Simulation summary

PBEsol gives a Ge-for-Ga substitution in BaSbGaS4 in P21/m, no. 11 (1 in 4) a substitution energy E_sub of 1.52 eV.